First-principles data

tetragonal MnN(110) surface (I4/m, #87), 15.8 Å film | r2SCAN | surface energy: 0.97 J/m2